DFT results

| formula | space group | case | observed | method | remark | result |
|---|---|---|---|---|---|---|
| T′-phase La2CuO4 | - | (001) in-plane biaxial strain of +2%, no out-of-plane cell relaxation | - | DFT-r2SCAN | - | density of states within about 0.2 eV of the Fermi energy 0.114 states/eV per atom; E_strained − E_unstrained 12.81 meV/atom; average in-plane normal stress (+ tensile, − compressive) 6.838 GPa |
| rhombohedral SrIrZn2 | R3m, rhombohedral | (0001) in-plane biaxial strain of -4.5%, no out-of-plane cell relaxation | - | SG4 | - | density of states within about 0.2 eV of the Fermi energy 0.401 states/eV per atom; average Fermi velocity 4.211 10⁵ m/s; E_strained − E_unstrained 70.51 meV/atom; average in-plane normal stress (+ tensile, − compressive) -11.78 GPa |
| monoclinic YCuAl | C2/m, monoclinic | in the YCuZn lattice | - | vdW-DF2 | - | density of states within about 0.2 eV of the Fermi energy 0.643 states/eV per atom |
| orthorhombic SnAs3 | Pmm2, orthorhombic | - | - | DFT-PBEsol | - | density of states within about 0.2 eV of the Fermi energy 0.479 states/eV per atom |
| tetragonal TaAu4 | I4/m, tetragonal | - | - | DFT-HSE06 | - | density of states within about 0.2 eV of the Fermi energy 0.509 states/eV per atom |
| Ti2GaN | R-3m | at 20 GPa | - | r2SCAN+rVV10 | - | density of states within about 0.2 eV of the Fermi energy 0.335 states/eV per atom; average Fermi velocity 4.079 10⁵ m/s |
| hexagonal WP | P6_3/mmc, hexagonal | NiAs-type before relaxation | - | DFT-r2SCAN | - | density of states within about 0.2 eV of the Fermi energy 0.358 states/eV per atom; average Fermi velocity 7.142 10⁵ m/s; Drude plasma energy ħω_p averaged over directions 6.094 eV; intraband plasma frequency ωp (E ∥ ab) 5.414 eV; ħω_p,c 7.265 eV; ρ0λ averaged over transport directions 10.39 10⁻¹⁶ Ω m² |
| cubic V | Im-3m, cubic | - | plasma energy 5.2 eV | DFT (LDA) | - | density of states within about 0.2 eV of the Fermi energy 1.690 states/eV per atom; average Fermi velocity 4.210 10⁵ m/s; Drude plasma energy ħω_p averaged over directions 8.807 eV; ρ0λ averaged over transport directions 3.225 10⁻¹⁶ Ω m² |
| BaTeSe2 | P4mm | - | - | HSE03 | doubtful: the k-mesh, or the interpolation on it, may be too coarse | density of states within about 0.2 eV of the Fermi energy 0.180 states/eV per atom |
| 1T-VS2 | P-3m1, trigonal | uniaxial strain ε = +2.4% along [11-20] | - | rVV10 | - | density of states within about 0.2 eV of the Fermi energy 0.521 states/eV per atom; average Fermi velocity 2.767 10⁵ m/s; electron spin polarization in an energy window around EF 6.04 %; maximum atom-resolved spin moment 0.697 μB; E_strained − E_unstrained 3.584 meV/atom; uniaxial stress (tension positive) 2.749 GPa |
| orthorhombic ZnSc2In | Cmcm, orthorhombic | - | - | r2SCAN+rVV10+SOC | doubtful: the cells may differ in a second way, such as a distortion that only some of them made, so their differences needn't come from the stated change | density of states within about 0.2 eV of the Fermi energy 0.699 states/eV per atom |
| tetragonal TiAu4 | I4/mmm, tetragonal | - | - | vdW-DF-cx | doubtful: it relaxed to a cell whose proportions differ from the given one's by over 8% | density of states within about 0.2 eV of the Fermi energy 0.453 states/eV per atom |